DFT results

a single Ru adatom on Mo(110) with Ga in a quarter of its top layer was studied in r2SCAN+rVV10 (remark: the added element's arrangement is assumed), where its d$_{TS}$(ad–Mo), shortest, lowest-barrier hop equals 2.20 angstrom, its z$_{TS}$ − z$_{top}$(clean) for the lowest-barrier hop equals 1.54 angstrom, its Bader charge at the transition state of the lowest-barrier hop equals -0.49 e and its abs(m$_s$) of the adatom from Hirshfeld partitioning, saddle point of the lowest-barrier hop equals 0.40 μB.